Calculated properties

When the (10-11) surface of TiSn15Te16 [Im-3m] is calculated with r2SCAN+rVV10, the surface energy γ is 0.43 J m⁻².

We ran r²SCAN on the (101) surface of BaB4O7 [Pnma] and found that its surface energy γ is 0.64 J m⁻².

When rhombohedral Fe1 Rh4 Si2(0001) [#166] is calculated with r²SCAN, the surface energy γ is 1.85 J m⁻².

When orthorhombic Cu1 Mn1 O4 V1(1 0 0) [#63] is calculated with r2SCAN+U, the surface energy γ is 0.67 J m⁻².

We ran r²SCAN on cubic La2 O7 Pt2(3 3 1) [#227] (remark: may be polar) and found that its surface energy γ is 1.34 J m⁻².

When rhombohedral Ba2 Mn1 O6 Ru1(011̄2) [#166] is calculated with r²SCAN, the surface energy γ is 0.79 J m⁻².

When monoclinic Hg1 Te3 Zn2(3 3 1̄) [#9] is calculated with r2SCAN+rVV10, the surface energy γ is 0.37 J m⁻².

When orthorhombic O3 Ti1 Tl2(0 0 1) [#62] is calculated with r²SCAN (remark: perhaps lowered by a distortion), the surface energy γ is 0.27 J m⁻².

When tetragonal Ag2 Be1 Sn1 Te4(1 0 1) [#82] is calculated with r2SCAN+rVV10, the surface energy γ is 0.43 J m⁻².

We ran r2SCAN+rVV10 on the (101) surface of Ag2In2TeSe3 [C2] and found that its surface energy γ is 0.46 J m⁻².

We ran r²SCAN on orthorhombic Ga3 Ir1 Sr1(1 1 0) [#63] and found that its surface energy γ is 0.81 J m⁻².

We ran r²SCAN on the (001) surface of MgRh3 [Imm2] and found that its surface energy γ is 2.13 J m⁻².

We ran r2SCAN+rVV10 on LiNbO3-type PbZnO₃(112̄0) [#161] and found that its surface energy γ is 1.36 J m⁻².

When the (010) surface of CaHgCd2 [Cmcm] is calculated with r²SCAN, the surface energy γ is 0.63 J m⁻².

When rhombohedral Al1 Pd6(101̄7) [#166] is calculated with r2SCAN+rVV10, the surface energy γ is 1.79 J m⁻².

We ran r²SCAN on the (0001) surface of Ca4Bi2O9 [P-3c1] and found that its surface energy γ is 0.87 J m⁻².

We ran r2SCAN+rVV10 on the (121) surface of Sr2F5 [Ibam] and found that its surface energy γ is 0.65 J m⁻².

When monoclinic Al4 Gd4 O11(1 2 1) [#6] is calculated with r²SCAN, the surface energy γ is 1.47 J m⁻².

We ran r2SCAN+rVV10 on monoclinic C2 La1 O6 Tl1(1 1 1̄) [#15] (remark: perhaps lowered by a distortion) and found that its surface energy γ is 0.45 J m⁻².

When the (02-27) surface of Ba3In4O9 [R32] is calculated with r²SCAN, the surface energy γ is 0.94 J m⁻².

When the (023) surface of Sc4SbS2 [Cmcm] is calculated with r²SCAN, the surface energy γ is 1.03 J m⁻².

When orthorhombic Cu1 Ho2 S1(1 0 1) [#63] is calculated with r²SCAN, the surface energy γ is 1.01 J m⁻².

We ran r2SCAN+rVV10 on orthorhombic Ba1 I7 Na5(0 2 3) [#63] and found that its surface energy γ is 0.29 J m⁻².

We ran r²SCAN on tetragonal Hf3 Sn2(2 1 1) [#127] and found that its surface energy γ is 1.34 J m⁻².

We ran r2SCAN+rVV10 on cubic Mg1 Po1(1 1 0) [#216] and found that its surface energy γ is 0.39 J m⁻².

We ran r²SCAN on tetragonal Co5 Ni4(4 1 1) [#139] and found that its surface energy γ is 2.54 J m⁻².

When tetragonal Ag2 Ge1 Mg1 S4(0 0 1) [#82] is calculated with r²SCAN, the surface energy γ is 0.56 J m⁻².

We ran r²SCAN on orthorhombic Cd1 Cl4 Na2(0 1 1) [#55] and found that its surface energy γ is 0.29 J m⁻².

We ran r²SCAN on the (10-10) surface of Sc3Zr2Sb3 [P63/mcm] and found that its surface energy γ is 1.17 J m⁻².

When monoclinic N4 Nd4 Sm1(1 0 1) [#12] is calculated with r²SCAN, the surface energy γ is 0.88 J m⁻².

When tetragonal Mg1 Rh1 Sn4(1 1 4) [#140] is calculated with RPBE, the surface energy γ is 0.33 J m⁻².

We ran GGA-PBEsol on the (101) surface of Ti5Si4 [Pnma] and found that its surface energy γ is 2.19 J m⁻².